First-principles data

formula	space group	experimental value	theory	remark	longitudinal speed of sound in a polycrystal [km/s]	transverse speed of sound in a polycrystal [km/s]	elastic Debye temperature [K]
cesium hexachlororuthenate(IV) (Cs2RuCl6)	Fm-3m	-	PET-OMat-S (machine-learned potential)	-	2.321	1.326	137.4
Cu	Fm-3m	longitudinal speed of sound = 4700 m/s (typical value), transverse speed of sound = 2.25 km/s (torsion wave in bar), Debye temperature = 343 K (low-temperature value)	DFT (LDA)	doubtful	5.424	2.601	393.2